Relaxed structures from a DFT study of Al substituting for Ti at the (101) twin boundary in C54 TiSi2

They can include metastable forms and reference structures, such as a clean host or a free molecule. Learned potentials proposed many of the starting structures, and made any amorphous part.

A periodic cell (1 Al, 112 Si and 55 Ti atoms), relaxed in r2SCAN with the first 20 atoms held:
168
Lattice="8.228 4.885 0 -8.228 4.885 0 0 0 28.9399" pbc="T T T"
Si 2.457 2.661 0
Ti -3.067 2.868 0
Si -0.41 2.869 0
Si -6.571 5.103 0
Si 1.657 5.103 0
Si -3.704 5.312 0
Ti -1.047 5.31 0
Si 4.524 5.312 0
Ti 7.181 5.31 0
Si 2.457 7.546 0
Ti -3.067 7.753 0
Si -0.41 7.754 0
Ti 1.037 1.695 1.979
Ti -5.151 4.137 1.979
Ti 3.077 4.137 1.979
Ti 1.037 6.58 1.979
Ti 1.037 1.695 26.961
Ti -5.151 4.137 26.961
Ti 3.077 4.137 26.961
Ti 1.037 6.58 26.961
Si 0.292 4.134 2.037
Si -4.404 6.576 2.037
Si 3.824 6.576 2.037
Si 0.291 9.019 2.037
Si -1.759 1.704 2.066
Si -2.355 4.146 2.067
Si 5.875 4.147 2.066
Si -1.76 6.589 2.066
Si -0.306 0.536 4.125
Si -3.807 2.979 4.126
Ti -1.028 2.975 4.128
Si 1.762 2.952 4.095
Si 4.421 2.98 4.125
Si -5.873 5.394 4.094
Ti -3.085 5.42 4.129
Si -0.307 5.421 4.123
Si 2.354 5.394 4.094
Ti 5.144 5.421 4.13
Si 1.762 7.837 4.091
Ti -1.028 7.862 4.128
Si -2.363 1.815 6.203
Si 0.315 1.796 6.19
Si -4.42 4.241 6.192
Ti 1.026 4.239 6.176
Si 3.804 4.241 6.191
Si -1.755 4.255 6.199
Si 6.474 4.263 6.196
Ti -5.138 6.682 6.174
Si -2.353 6.699 6.199
Si 0.316 6.682 6.183
Ti 3.087 6.683 6.174
Ti 1.032 9.124 6.171
Si -0.314 7.959 8.243
Ti -1.026 0.634 8.293
Ti -3.09 3.082 8.288
Si -0.307 3.076 8.259
Si 2.357 3.068 8.258
Ti 5.143 3.085 8.286
Si -6.463 5.515 8.252
Si -3.798 5.523 8.263
Ti -1.021 5.518 8.281
Si 1.749 5.513 8.261
Si 4.414 5.527 8.262
Si 2.365 7.956 8.259
Ti 1.021 1.899 10.338
Si 0.292 4.339 10.33
Ti -5.128 4.353 10.336
Ti 3.066 4.351 10.337
Si 5.814 4.418 10.31
Si -4.419 6.8 10.337
Si -1.817 6.786 10.302
Ti 1.029 6.796 10.342
Si 3.81 6.786 10.34
Si 0.371 9.247 10.255
Si -1.747 1.939 10.369
Si -2.347 4.367 10.368
Al -0.989 8.074 12.315
Si -3.807 3.205 12.436
Si 1.749 3.19 12.405
Si 4.327 3.208 12.431
Si -5.877 5.629 12.398
Si -0.252 5.615 12.419
Si 2.358 5.632 12.409
Si 1.859 8.068 12.399
Si -0.274 0.777 12.467
Ti -1.042 3.201 12.49
Ti 5.176 5.625 12.482
Ti -3.062 5.668 12.48
Si 0.415 2.043 14.481
Ti 3.07 2.036 14.467
Si -2.462 2.228 14.477
Ti -7.187 4.47 14.461
Si -4.515 4.478 14.476
Ti 1.037 4.501 14.467
Si 3.725 4.48 14.486
Si 6.561 4.614 14.47
Si -1.657 4.709 14.46
Si 0.391 6.929 14.521
Ti 3.069 6.918 14.47
Si -2.447 7.145 14.485
Ti -1.046 3.212 16.439
Si -0.3 0.761 16.51
Si -3.828 3.208 16.514
Si 1.754 3.204 16.534
Si 4.403 3.206 16.526
Si -5.873 5.647 16.544
Ti -3.084 5.646 16.477
Si 2.347 5.65 16.543
Si -0.3 5.653 16.544
Ti 5.141 5.653 16.477
Ti -1.053 8.092 16.476
Si 1.757 8.092 16.547
Si -1.761 1.946 18.569
Ti 1.026 1.922 18.599
Ti -5.147 4.364 18.605
Si -2.361 4.387 18.578
Si 0.307 4.361 18.609
Ti 3.082 4.364 18.604
Si 5.869 4.387 18.582
Si -4.425 6.804 18.609
Si -1.764 6.83 18.586
Ti 1.031 6.806 18.614
Si 3.811 6.804 18.606
Si 0.301 9.246 18.609
Ti -1.031 0.655 20.654
Ti -3.088 3.096 20.654
Si -0.314 3.093 20.675
Si 2.36 3.081 20.68
Ti 5.138 3.096 20.658
Si -6.48 5.524 20.68
Si -3.806 5.536 20.676
Ti -1.029 5.537 20.656
Si 1.75 5.524 20.686
Si 4.421 5.538 20.676
Si -0.312 7.981 20.678
Si 2.36 7.966 20.683
Si -2.364 1.825 22.738
Si 0.309 1.81 22.744
Si -4.426 4.253 22.746
Si -1.754 4.268 22.739
Si 3.801 4.252 22.747
Si 6.475 4.268 22.739
Si -2.364 6.71 22.739
Si 0.31 6.695 22.747
Ti 1.026 4.25 22.768
Ti -5.144 6.694 22.767
Ti 3.085 6.693 22.768
Ti 1.027 9.135 22.768
Si -0.306 0.544 24.813
Si -3.809 2.986 24.813
Ti -1.031 2.984 24.812
Si 1.759 2.958 24.847
Si 4.418 2.986 24.813
Si -5.875 5.4 24.847
Ti -3.085 5.426 24.812
Si -0.306 5.429 24.813
Si 2.353 5.4 24.847
Ti 5.143 5.426 24.812
Si 1.759 7.843 24.847
Ti -1.031 7.869 24.812
Si -1.758 1.706 26.873
Si -2.356 4.149 26.873
Si 0.29 4.136 26.903
Si 5.872 4.149 26.873
Si -4.404 6.578 26.903
Si -1.759 6.591 26.873
Si 3.824 6.578 26.902
Si 0.29 9.021 26.902

A periodic cell (1 Al, 112 Si and 55 Ti atoms), relaxed in r2SCAN with the first 20 atoms held:
168
Lattice="8.228 4.885 0 -8.228 4.885 0 0 0 28.9399" pbc="T T T"
Si 2.457 2.661 0
Ti -3.067 2.868 0
Si -0.41 2.869 0
Si -6.571 5.103 0
Si 1.657 5.103 0
Si -3.704 5.312 0
Ti -1.047 5.31 0
Si 4.524 5.312 0
Ti 7.181 5.31 0
Si 2.457 7.546 0
Ti -3.067 7.753 0
Si -0.41 7.754 0
Ti 1.037 1.695 1.979
Ti -5.151 4.137 1.979
Ti 3.077 4.137 1.979
Ti 1.037 6.58 1.979
Ti 1.037 1.695 26.961
Ti -5.151 4.137 26.961
Ti 3.077 4.137 26.961
Ti 1.037 6.58 26.961
Si 0.29 4.135 2.039
Si -4.404 6.577 2.039
Si 3.825 6.577 2.039
Si 0.289 9.02 2.039
Si -1.759 1.705 2.068
Si -2.355 4.148 2.069
Si 5.873 4.148 2.068
Si -1.759 6.591 2.068
Si -0.305 0.54 4.13
Si -3.808 2.983 4.131
Ti -1.03 2.981 4.133
Si 1.761 2.954 4.096
Si 4.42 2.983 4.13
Si -5.874 5.396 4.096
Ti -3.084 5.423 4.133
Si -0.305 5.425 4.13
Si 2.354 5.396 4.095
Ti 5.144 5.423 4.132
Si 1.759 7.838 4.096
Ti -1.03 7.865 4.132
Si -2.362 1.822 6.208
Si 0.312 1.802 6.196
Si -4.426 4.245 6.197
Ti 1.03 4.243 6.179
Si 3.804 4.245 6.199
Si -1.752 4.263 6.209
Si 6.477 4.261 6.207
Ti -5.141 6.686 6.177
Si -2.362 6.706 6.207
Si 0.31 6.687 6.198
Ti 3.087 6.686 6.176
Ti 1.027 9.128 6.178
Ti -1.023 0.647 8.292
Ti -3.088 3.091 8.297
Si -0.311 3.087 8.267
Si 2.361 3.076 8.262
Ti 5.145 3.089 8.294
Si -6.469 5.511 8.262
Si -3.803 5.531 8.269
Ti -1.032 5.533 8.299
Si 1.75 5.516 8.261
Si 4.426 5.53 8.266
Si -0.308 7.971 8.269
Si 2.359 7.955 8.264
Ti 1.039 1.904 10.344
Si 0.299 4.348 10.329
Ti 3.09 4.349 10.349
Ti -5.147 4.356 10.345
Si -4.42 6.789 10.337
Ti 1.023 6.792 10.336
Si 3.815 6.798 10.331
Si 0.314 9.233 10.335
Si -1.765 1.943 10.363
Si -2.368 4.39 10.387
Si 5.885 4.385 10.369
Si -1.758 6.825 10.376
Si 1.695 3.239 12.345
Si -0.281 0.767 12.422
Si -3.843 3.203 12.435
Si 4.455 3.229 12.391
Si -5.882 5.616 12.414
Si -0.293 5.637 12.43
Si 2.364 5.641 12.402
Si 1.766 8.073 12.395
Ti -1.057 3.196 12.465
Ti 5.146 5.643 12.48
Ti -3.096 5.663 12.548
Ti -1.015 8.095 12.474
Si 0.31 2.025 14.471
Al 3.03 2.112 14.47
Si -2.447 2.227 14.47
Ti -7.192 4.469 14.47
Si -4.559 4.468 14.47
Ti 1.066 4.454 14.469
Si 3.739 4.515 14.469
Si -1.636 4.642 14.47
Si 6.589 4.686 14.47
Si 0.411 6.896 14.47
Ti 3.069 6.916 14.47
Si -2.289 7.11 14.47
Ti -3.097 5.663 16.391
Si -0.283 0.766 16.518
Si -3.842 3.202 16.504
Ti -1.057 3.196 16.475
Si 4.453 3.228 16.549
Si -5.883 5.615 16.526
Si -0.294 5.636 16.509
Si 2.364 5.641 16.538
Ti 5.145 5.643 16.459
Ti -1.016 8.095 16.466
Si 1.765 8.073 16.544
Si 1.695 3.239 16.594
Si -1.766 1.942 18.577
Ti 1.039 1.905 18.596
Si 0.299 4.348 18.61
Ti 3.09 4.35 18.59
Ti -5.147 4.356 18.595
Si -2.368 4.39 18.552
Si 5.884 4.384 18.57
Si -4.42 6.79 18.603
Si -1.758 6.824 18.563
Ti 1.023 6.792 18.604
Si 3.814 6.798 18.608
Si 0.314 9.234 18.605
Ti -1.024 0.646 20.647
Ti -3.089 3.091 20.643
Ti 5.145 3.089 20.646
Ti -1.032 5.533 20.641
Si -0.311 3.087 20.673
Si 2.361 3.076 20.677
Si -6.469 5.511 20.678
Si -3.803 5.53 20.671
Si 1.75 5.517 20.678
Si 4.425 5.529 20.674
Si -0.308 7.971 20.67
Si 2.36 7.955 20.676
Si -2.362 1.821 22.732
Si 0.311 1.802 22.744
Si -4.426 4.246 22.743
Si 3.804 4.246 22.741
Si -1.752 4.263 22.731
Si 6.478 4.261 22.733
Si -2.362 6.706 22.732
Si 0.31 6.688 22.741
Ti 1.029 4.243 22.76
Ti -5.142 6.687 22.763
Ti 3.086 6.686 22.763
Ti 1.027 9.129 22.762
Si -0.305 0.54 24.811
Si -3.808 2.983 24.809
Ti -1.03 2.98 24.807
Si 1.76 2.954 24.844
Si 4.42 2.983 24.81
Si -5.874 5.397 24.845
Ti -3.084 5.423 24.807
Si -0.305 5.425 24.81
Si 2.354 5.397 24.845
Ti 5.144 5.423 24.808
Si 1.759 7.839 24.844
Ti -1.03 7.865 24.808
Si -1.758 1.705 26.872
Si -2.356 4.148 26.871
Si 0.29 4.135 26.901
Si 5.873 4.148 26.872
Si -4.403 6.578 26.901
Si -1.759 6.59 26.872
Si 3.825 6.577 26.901
Si 0.29 9.02 26.901

A slab (1 Al, 112 Si and 55 Ti atoms), relaxed in r2SCAN with the first 20 atoms held:
168
Lattice="8.228 4.885 0 -8.228 4.885 0 0 0 39.89" pbc="T T F"
Ti 1.039 1.684 16.907
Ti -5.15 4.126 16.907
Ti 3.078 4.126 16.907
Ti 1.039 6.569 16.907
Si 2.454 2.659 18.899
Ti -3.07 2.854 18.903
Si -0.406 2.855 18.904
Si -6.565 5.101 18.899
Si 1.663 5.101 18.899
Si -3.705 5.297 18.904
Ti -1.041 5.296 18.903
Si 4.523 5.297 18.904
Ti 7.187 5.296 18.903
Si 2.454 7.544 18.899
Ti -3.07 7.739 18.903
Si -0.406 7.74 18.904
Ti 1.041 1.681 20.889
Ti -5.151 4.123 20.889
Ti 3.077 4.123 20.889
Ti 1.041 6.566 20.889
Si 4.585 3.268 6.307
Si 2.576 5.551 6.279
Si -0.532 0.855 6.358
Ti -1.096 3.303 6.449
Si 1.429 3.443 6.391
Si 0.029 5.73 6.377
Al -2.732 5.712 6.48
Ti 5.149 5.684 6.463
Ti -1.088 8.089 6.508
Si -3.675 3.301 6.563
Si -6.909 4.2 6.612
Si -5.318 6.472 6.604
Ti -5.137 4.395 8.429
Si -1.8 1.903 8.521
Ti 1.016 1.908 8.474
Ti 3.072 4.273 8.47
Si 0.267 4.404 8.508
Si 5.822 4.351 8.522
Ti 1.077 6.843 8.452
Si 3.787 6.778 8.476
Si -2.309 4.33 8.578
Si -1.662 6.849 8.618
Si 0.176 9.233 8.676
Si -4.426 6.769 8.818
Ti -1.04 0.629 10.618
Ti -3.076 3.054 10.617
Si -0.295 3.068 10.607
Si 2.332 3.104 10.625
Ti 5.152 3.066 10.626
Si -6.478 5.547 10.612
Ti -1.022 5.509 10.632
Si 4.388 5.51 10.607
Si 1.749 5.552 10.58
Si 2.383 8 10.583
Si -3.751 5.475 10.72
Si -0.283 7.943 10.686
Si -2.373 1.796 12.7
Si 0.3 1.797 12.698
Si -4.44 4.227 12.726
Si -1.75 4.232 12.702
Ti 1.026 4.241 12.693
Si 3.808 4.238 12.697
Si 6.479 4.25 12.708
Ti -5.148 6.679 12.705
Si -2.353 6.692 12.715
Si 0.32 6.676 12.724
Ti 3.081 6.677 12.688
Ti 1.039 9.124 12.699
Si -0.301 0.522 14.766
Si 1.756 2.947 14.787
Si -3.803 2.96 14.773
Ti -1.03 2.96 14.771
Si 4.418 2.964 14.767
Si -5.873 5.393 14.796
Ti -3.083 5.403 14.773
Si -0.306 5.404 14.777
Si 2.358 5.39 14.786
Ti 5.145 5.402 14.772
Ti -1.028 7.847 14.772
Si 1.763 7.833 14.792
Si -1.756 1.689 16.835
Si -2.354 4.132 16.836
Si 5.874 4.133 16.837
Si -1.759 6.576 16.836
Si 0.293 4.122 16.865
Si -4.403 6.566 16.863
Si 3.824 6.564 16.864
Si 0.292 9.008 16.863
Si 0.291 4.121 20.943
Si -4.402 6.564 20.943
Si 3.826 6.564 20.944
Si 0.291 9.007 20.943
Si -1.756 1.69 20.973
Si -2.354 4.132 20.973
Si 5.874 4.133 20.972
Si -1.756 6.575 20.972
Si -0.305 0.525 23.038
Si 1.76 2.939 23.003
Si -3.806 2.968 23.038
Ti -1.03 2.966 23.039
Si 4.423 2.967 23.037
Si -5.871 5.382 23.004
Ti -3.08 5.408 23.039
Si -0.305 5.409 23.036
Si 2.357 5.381 23.004
Ti 5.146 5.408 23.038
Ti -1.029 7.849 23.038
Si 1.762 7.824 23.003
Si -2.361 1.805 25.114
Si 0.313 1.788 25.108
Si -4.418 4.232 25.109
Si -1.747 4.249 25.119
Ti 1.033 4.226 25.084
Si 3.806 4.23 25.108
Si 6.476 4.249 25.112
Ti -5.141 6.672 25.085
Si -2.363 6.691 25.119
Si 0.314 6.669 25.103
Ti 3.087 6.671 25.085
Ti 1.032 9.113 25.084
Ti -1.032 0.629 27.203
Ti -3.086 3.075 27.2
Si -0.308 3.071 27.18
Si 2.375 3.06 27.174
Ti 5.149 3.077 27.21
Si -6.472 5.503 27.167
Si -3.804 5.519 27.191
Ti -1.026 5.52 27.211
Si 1.75 5.495 27.17
Si 4.429 5.512 27.182
Si 2.365 7.94 27.168
Si -0.32 7.952 27.162
Ti -5.146 4.339 29.244
Ti 1.033 6.77 29.24
Si 3.805 6.772 29.235
Si 0.302 9.197 29.203
Si -1.759 1.929 29.283
Ti 1.039 1.892 29.25
Si 0.297 4.329 29.258
Ti 3.082 4.333 29.258
Si -2.356 4.366 29.28
Si 5.853 4.38 29.309
Si -4.392 6.787 29.272
Si -1.736 6.83 29.321
Si -0.197 0.724 31.192
Si -3.88 3.177 31.291
Si 1.772 3.165 31.341
Si -5.863 5.618 31.322
Si -0.301 5.637 31.335
Si 2.321 5.607 31.314
Si 1.739 8.049 31.314
Ti -1.039 3.152 31.425
Si 4.46 3.173 31.404
Ti -3.079 5.586 31.386
Ti 5.127 5.655 31.423
Ti -1.048 8.106 31.5
Si 3.643 4.477 33.319
Si 6.903 5.423 33.299
Ti 3.057 2.01 33.401
Si -2.737 2.567 33.439
Ti -7.159 4.475 33.359
Si -4.592 4.477 33.369
Ti 1.066 4.487 33.387
Si -1.493 4.69 33.446
Si 0.341 6.925 33.394
Ti 2.979 6.91 33.378
Si 0.529 2.089 33.505
Si -2.579 6.863 33.534

A slab (1 Al, 112 Si and 55 Ti atoms, net moment 0.3 μB), relaxed in r2SCAN with the first 20 atoms held:
168
Lattice="8.228 4.885 0 -8.228 4.885 0 0 0 39.89" pbc="T T F"
Ti 1.039 1.684 16.907
Ti -5.15 4.126 16.907
Ti 3.078 4.126 16.907
Ti 1.039 6.569 16.907
Si 2.454 2.659 18.899
Ti -3.07 2.854 18.903
Si -0.406 2.855 18.904
Si -6.565 5.101 18.899
Si 1.663 5.101 18.899
Si -3.705 5.297 18.904
Ti -1.041 5.296 18.903
Si 4.523 5.297 18.904
Ti 7.187 5.296 18.903
Si 2.454 7.544 18.899
Ti -3.07 7.739 18.903
Si -0.406 7.74 18.904
Ti 1.041 1.681 20.889
Ti -5.151 4.123 20.889
Ti 3.077 4.123 20.889
Ti 1.041 6.566 20.889
Si 1.401 3.639 6.436
Si 1.652 8.043 6.382
Ti -1.115 3.139 6.473
Ti 5.168 5.626 6.504
Si 2.611 5.799 6.486
Ti -0.957 8.08 6.487
Si -0.447 0.743 6.556
Si 4.75 3.098 6.582
Si -3.849 3.162 6.602
Si -5.349 6.579 6.618
Si -0.683 5.571 6.711
Ti -5.175 4.356 8.443
Si -2.473 4.423 8.382
Ti 0.998 1.925 8.488
Ti 3.106 4.273 8.484
Ti 1.017 6.753 8.511
Si 0.357 9.22 8.499
Si -1.787 1.943 8.564
Si 0.29 4.324 8.594
Si 5.904 4.401 8.565
Si 3.805 6.758 8.572
Si -1.786 6.872 8.552
Si -4.349 6.738 8.758
Ti -1.019 0.631 10.619
Ti -3.069 3.082 10.607
Si -0.317 3.07 10.637
Si 2.357 3.079 10.625
Ti 5.158 3.062 10.621
Si -6.484 5.534 10.598
Ti -1.047 5.519 10.614
Si 1.766 5.524 10.613
Si -0.285 7.958 10.619
Si 2.374 7.982 10.591
Si -3.797 5.479 10.723
Si 4.413 5.507 10.651
Si -2.366 1.807 12.695
Si 0.309 1.795 12.698
Si -4.441 4.223 12.728
Si -1.749 4.248 12.696
Ti 1.028 4.237 12.7
Si 3.803 4.231 12.71
Si 6.492 4.254 12.7
Ti -5.154 6.672 12.713
Si -2.352 6.698 12.71
Si 0.307 6.683 12.691
Ti 3.083 6.675 12.694
Ti 1.035 9.125 12.701
Si -0.302 0.525 14.766
Si 1.758 2.944 14.791
Si -3.804 2.961 14.773
Ti -1.031 2.966 14.767
Si 4.423 2.964 14.769
Si -5.875 5.386 14.798
Ti -3.082 5.404 14.774
Si -0.3 5.41 14.767
Si 2.356 5.388 14.789
Ti 5.148 5.405 14.77
Ti -1.029 7.85 14.769
Si 1.758 7.828 14.788
Si -1.756 1.691 16.834
Si -2.354 4.134 16.836
Si 5.874 4.135 16.835
Si -1.757 6.577 16.834
Si 0.292 4.124 16.862
Si -4.403 6.565 16.864
Si 3.823 6.564 16.864
Si 0.291 9.008 16.863
Si 0.292 4.122 20.944
Si -4.402 6.564 20.944
Si 3.827 6.564 20.944
Si 0.292 9.007 20.944
Si -1.756 1.689 20.973
Si -2.354 4.132 20.973
Si 5.873 4.132 20.973
Si -1.755 6.575 20.973
Si -0.305 0.524 23.038
Si 1.761 2.937 23.005
Si -3.805 2.967 23.039
Ti -1.029 2.965 23.04
Si 4.423 2.967 23.039
Si -5.871 5.38 23.004
Ti -3.081 5.407 23.039
Si -0.305 5.409 23.039
Si 2.357 5.38 23.004
Ti 5.147 5.407 23.038
Ti -1.029 7.849 23.038
Si 1.761 7.822 23.005
Si -2.362 1.804 25.117
Si 0.31 1.788 25.109
Si -4.422 4.228 25.108
Si -1.747 4.247 25.119
Ti 1.032 4.228 25.086
Si 3.805 4.23 25.11
Si 6.479 4.245 25.113
Ti -5.142 6.67 25.084
Si -2.361 6.69 25.116
Si 0.313 6.671 25.11
Ti 3.086 6.668 25.084
Ti 1.03 9.112 25.085
Ti -1.025 0.628 27.195
Ti -3.083 3.081 27.205
Si -0.305 3.075 27.19
Si 2.362 3.055 27.17
Ti 5.149 3.066 27.207
Si -6.474 5.494 27.168
Si -3.798 5.512 27.181
Ti -1.035 5.516 27.213
Si 1.749 5.497 27.175
Si 4.426 5.514 27.179
Si 2.368 7.939 27.17
Si -0.314 7.952 27.181
Ti 1.047 1.891 29.245
Ti -5.156 4.339 29.249
Ti 3.091 4.323 29.243
Si -4.406 6.756 29.249
Si 0.312 9.217 29.234
Si -1.755 1.934 29.268
Si 0.295 4.333 29.272
Si -2.382 4.384 29.322
Si 5.874 4.364 29.274
Si -1.73 6.811 29.313
Ti 1.026 6.774 29.253
Si 3.816 6.785 29.252
Si -0.284 0.737 31.276
Si -3.833 3.189 31.348
Si 1.774 3.167 31.31
Si 4.412 3.173 31.287
Si -5.868 5.599 31.344
Si 2.34 5.606 31.294
Ti 5.138 5.625 31.346
Si 1.758 8.034 31.318
Ti -1.051 3.154 31.394
Si -0.314 5.598 31.411
Ti -1.023 8.076 31.438
Ti -3.037 5.626 31.548
Si 0.455 2.03 33.327
Ti 3.048 1.992 33.432
Si -2.651 2.175 33.444
Ti -7.21 4.426 33.365
Si -4.652 4.413 33.424
Ti 1.168 4.431 33.389
Si 3.755 4.444 33.365
Si 6.702 4.92 33.401
Si 0.443 6.848 33.366
Ti 3.028 6.861 33.356
Si -2.667 7.655 33.503
Si -1.35 4.215 33.718
Al -3.004 5.64 34.802

A slab (112 Si and 56 Ti atoms, net moment 1.5 μB), relaxed in r2SCAN with the first 20 atoms held:
168
Lattice="8.228 4.885 0 -8.228 4.885 0 0 0 39.89" pbc="T T F"
Ti 1.039 1.684 16.907
Ti -5.15 4.126 16.907
Ti 3.078 4.126 16.907
Ti 1.039 6.569 16.907
Si 2.454 2.659 18.899
Ti -3.07 2.854 18.903
Si -0.406 2.855 18.904
Si -6.565 5.101 18.899
Si 1.663 5.101 18.899
Si -3.705 5.297 18.904
Ti -1.041 5.296 18.903
Si 4.523 5.297 18.904
Ti 7.187 5.296 18.903
Si 2.454 7.544 18.899
Ti -3.07 7.739 18.903
Si -0.406 7.74 18.904
Ti 1.041 1.681 20.889
Ti -5.151 4.123 20.889
Ti 3.077 4.123 20.889
Ti 1.041 6.566 20.889
Si 1.403 3.635 6.434
Si 1.653 8.038 6.377
Ti -1.114 3.14 6.473
Ti 5.169 5.625 6.504
Si 2.611 5.797 6.488
Ti -0.956 8.082 6.487
Si -0.446 0.744 6.556
Si 4.751 3.096 6.584
Si -3.85 3.16 6.6
Si -5.349 6.576 6.615
Si -0.681 5.572 6.709
Ti -5.175 4.354 8.442
Si -2.473 4.423 8.381
Ti 1 1.925 8.489
Ti 3.107 4.273 8.485
Ti 1.018 6.753 8.511
Si 0.358 9.22 8.499
Si -1.787 1.944 8.563
Si 0.29 4.324 8.592
Si 5.906 4.402 8.565
Si 3.806 6.758 8.572
Si -1.788 6.871 8.552
Si -4.35 6.737 8.758
Ti -1.018 0.631 10.619
Ti -3.069 3.082 10.607
Si -0.316 3.071 10.636
Si 2.357 3.078 10.625
Ti 5.158 3.062 10.622
Si -6.484 5.534 10.598
Ti -1.047 5.519 10.614
Si 1.766 5.523 10.613
Si -0.285 7.958 10.619
Si 2.374 7.982 10.591
Si -3.796 5.478 10.722
Si 4.414 5.507 10.651
Si -2.366 1.807 12.695
Si 0.309 1.795 12.698
Si -4.441 4.223 12.728
Si -1.748 4.248 12.696
Ti 1.029 4.237 12.7
Si 3.803 4.231 12.711
Si 6.492 4.254 12.7
Ti -5.153 6.672 12.714
Si -2.352 6.697 12.71
Si 0.307 6.683 12.691
Ti 3.083 6.674 12.694
Ti 1.035 9.125 12.701
Si -0.302 0.525 14.766
Si 1.758 2.944 14.791
Si -3.804 2.961 14.773
Ti -1.031 2.966 14.767
Si 4.423 2.964 14.769
Si -5.875 5.386 14.798
Ti -3.081 5.404 14.774
Si -0.3 5.41 14.767
Si 2.356 5.388 14.789
Ti 5.148 5.405 14.77
Ti -1.029 7.85 14.769
Si 1.759 7.828 14.788
Si -1.756 1.691 16.834
Si -2.354 4.134 16.836
Si 5.874 4.135 16.836
Si -1.757 6.576 16.835
Si 0.292 4.124 16.862
Si -4.403 6.565 16.864
Si 3.824 6.564 16.864
Si 0.291 9.008 16.863
Si 0.291 4.122 20.944
Si -4.402 6.564 20.944
Si 3.827 6.564 20.943
Si 0.291 9.007 20.944
Si -1.756 1.69 20.973
Si -2.354 4.132 20.973
Si 5.874 4.132 20.972
Si -1.755 6.575 20.972
Si -0.305 0.525 23.039
Si 1.76 2.938 23.005
Si -3.805 2.968 23.039
Ti -1.029 2.965 23.039
Si 4.423 2.967 23.038
Si -5.871 5.381 23.004
Ti -3.081 5.408 23.038
Si -0.305 5.41 23.038
Si 2.357 5.381 23.004
Ti 5.147 5.408 23.038
Ti -1.029 7.85 23.038
Si 1.761 7.823 23.004
Si -2.361 1.805 25.116
Si 0.31 1.789 25.109
Si -4.422 4.23 25.109
Si -1.747 4.248 25.118
Ti 1.031 4.229 25.085
Si 3.805 4.231 25.108
Si 6.478 4.246 25.113
Ti -5.141 6.671 25.084
Si -2.361 6.69 25.117
Si 0.312 6.672 25.108
Ti 3.086 6.67 25.085
Ti 1.031 9.114 25.085
Ti -1.026 0.63 27.197
Ti -3.083 3.082 27.203
Si -0.306 3.075 27.189
Si 2.365 3.055 27.171
Ti 5.149 3.07 27.207
Si -6.474 5.497 27.17
Si -3.8 5.515 27.186
Ti -1.032 5.518 27.21
Si 1.75 5.497 27.174
Si 4.43 5.514 27.176
Si 2.365 7.943 27.169
Si -0.315 7.953 27.18
Ti 1.047 1.893 29.247
Ti -5.154 4.338 29.249
Ti 3.09 4.328 29.243
Si 3.811 6.784 29.241
Si 0.308 9.219 29.233
Si -1.751 1.931 29.268
Si 0.298 4.333 29.267
Si -2.376 4.382 29.313
Si 5.871 4.37 29.278
Si -4.401 6.765 29.262
Si -1.736 6.813 29.309
Ti 1.028 6.774 29.251
Si -0.284 0.734 31.284
Si -3.835 3.188 31.316
Si 1.783 3.167 31.315
Si 4.438 3.181 31.324
Si -5.871 5.603 31.338
Si 2.35 5.607 31.3
Si 1.747 8.035 31.32
Ti -1.031 3.157 31.386
Si -0.297 5.611 31.39
Ti 5.131 5.633 31.361
Ti -1.03 8.077 31.438
Ti -3.04 5.625 31.519
Si 0.463 2.027 33.315
Ti 3.067 2.003 33.422
Si -2.629 2.256 33.418
Ti -7.205 4.431 33.374
Si -4.646 4.428 33.357
Ti 1.164 4.449 33.393
Si 3.772 4.441 33.358
Si 6.678 4.893 33.383
Si 0.4 6.858 33.405
Ti 3.021 6.868 33.362
Si -2.551 7.445 33.538
Si -1.41 4.4 33.551
Ti -3.103 5.517 34.942
